crystal, symmetry, system, method, remark, Δγ per 1% of sites (dilute random solution estimate) [mJ/m²]
cubic Ru, No. 225, "Zn solute atom at an Ru lattice site, coherent TB on (111),", r2SCAN meta-GGA, this method missed its lab check; the reference site may not be converged, 6.3
cubic Cu, No. 225, "Ta solute atom at an Cu lattice site, coherent TB on (111),", r2SCAN meta-GGA, this method missed its lab check, 1.1